With RPBE//r2SCAN+rVV10, we obtain for the reaction Al(hfac)3* → Al vacancy + Al(hfac)3(g) at a top Al atom (originally bonded to 5 F) on (01-12) surface of α-AlF3 at its pentacoordinate site (surface unit cell of 1.92 nm²) (remark: not checked against measurements; a state may be metastable) an energy change on desorption of the etch product of -1.88 eV.
Calculations on the reaction Al(NMe2)2* + F* → Al vacancy + AlF(NMe2)2(g) at a top Al atom (originally bonded to 4 F and 2 O) on amorphous AlOF (rebuilt surface structure, A_cell = 1.39 nm²) with HSE06-D3(BJ)//r2SCAN+rVV10 (remark: not checked against measurements; one site of one small amorphous model) yield an energy change on desorption of the etch product of 5.67 eV.